Computed values

[TASK] missing nitrogen atom near the interface of Al0.25Ga0.75N coherently grown on GaN(0001), depth 6.2 Å in GaN, interface 2 = N-polar (000-1) GaN meeting Al0.25Ga0.75N, 4 Ga nearest neighbours (remark: one site in one model; one charge is only metastable; the same calculation in HSE06 missed its lab check): Fermi level position above the GaN VBM where the stable charge state changes between +3 and +1 = -0.05 eV, Fermi level position above the GaN VBM where the stable charge state changes between +2 and +1 = -0.13 eV
[HSE] N vacancy close to the GaN(0001)/Al2O3 interface, interface 1: Ga-polar GaN(0001) against Al2O3, site 1.5 Å into GaN with 4 Ga neighbours (remark: one site in one model; a metastable level; the defect moves or rebonds away from this site; includes a wider rearrangement of the stack; not converged with the cell's size; this method missed its lab check): Fermi level position above the GaN VBM where the stable charge state changes between +3 and +2 = 2.05 eV, thermodynamic transition level (+3/+2), energy below the conduction band edge of GaN = 1.16 eV, (+3/+2) charge transition level above the a-Al2O3 VBM = 2.46 eV, energy from the +3/+2 transition level up to the amorphous Al2O3 CBM = 2.98 eV
[r²SCAN] N vacancy near the interface of Si3N4 deposited on the polar faces of GaN, interface 1: Ga-polar GaN(0001) against Si3N4, site 3.9 Å into GaN with 4 Ga neighbours (remark: one site in one model; the same calculation in HSE06 missed its lab check): Fermi level position above the GaN VBM where the stable charge state changes between +1 and 0 = 2.16 eV
[r²SCAN] a Ga dangling bond (backed by three N) with added H near the interface of SiO2 on GaN(1-100), 0.6 Å into the GaN from interface 1 (remark: one site in one model; a lower structure may be missing; the passivant doesn't stay bonded at the defect; the defect moves or rebonds away from this site; the same calculation in HSE06 missed its lab check): Fermi level position above the GaN VBM where the stable charge state changes between +2 and 0 = 1.18 eV